Calculated properties

Within r2SCAN+rVV10, the etch step (*Ge)(*GeH)2GeF + H2O(g) → (*Ge)(*GeH)GeF(OH) + *GeH2 (H2O breaking the Ge-Ge chain bond) on hydrogen-terminated germanium (110) with one Ge-H bond per top-layer atom (1.36 nm² supercell) is found to have an equilibrium length of the product's new Ge-O bond of 1.80 Å and an equilibrium length of the product's new Ge-H bond of 1.55 Å.